DFT results

[r2SCAN+rVV10] MoO2Cl2 on Si(111) terminated by one Cl atom per surface Si atom, adsorbed without dissociation, 0.87/nm²: shortest adsorbate-surface Mo(ads)···Cl(surf) contact (non-bonded) = 4.13 angstrom, largest Δr(Mo–O) upon adsorption = 0.002 angstrom, largest Δr(Mo–Cl) upon adsorption = 0.001 angstrom